We ran r2SCAN meta-GGA on copper zinc tin sulfide (Cu2ZnSnS4) (Ama2) (+0.8% [100] uniaxial strain) and found that its maximum distance from S to its first-shell neighbors is 2.527 Å and its strain averaged over the two transverse directions is -0.279 %. When the bismuth molybdenum oxide Bi2MoO6 (Aea2) is calculated with r2SCAN meta-GGA, the ΔEf is -1.8 eV/atom. When the Ti-Ni-Cu compound TiNi5Cu2 (I4/mmm) is calculated with HSE12, the computed bandgap energy is 0.0 eV. When the strontium ruthenium iron sulfide Sr3RuFe2S9 (P-3m1) is calculated with SCAN+rVV10, the net magnetic moment μ is 0.7 Bohr magnetons per atom. We ran r2SCAN+rVV10 on TaVSSe3 (P3m1) and found that its electronic DOS in a window of about ±0.2 eV centered on the Fermi energy is 0.548 states/eV per atom, its spin polarization near the Fermi level is 46.73 % and its highest spin magnetic moment among all atomic sites is 1.385 Bohr magnetons. We ran PET-MAD-S 1.6 (machine-learned potential) on Ag5F4I (I4/m) and found that its ΔEf is -1.0 eV/atom. We ran vdW-DF-C09 on stannite-type CuMn2InSe4 (I-42m) and found that its highest spin magnetic moment among all atomic sites is 4.435 Bohr magnetons. We ran HSE06 hybrid DFT on K2Cd2STeSe (Cm) and found that its computed bandgap energy is 2.3 eV.